The reaction SiH2Cl2(g) → SiH2Cl* + Cl* (dissociative adsorption) at two neighbouring top atoms (bare Si and bare Si) on H/Si(111) surface, H-covered everywhere but the reaction site (cell cross-section 1.15 nm² parallel to the surface) was studied in r2SCAN+rVV10, where its d(Si-Si) of the new bond, product equals 2.35 angstrom and its length of the newly formed Cl-Si bond in the product equals 2.09 angstrom.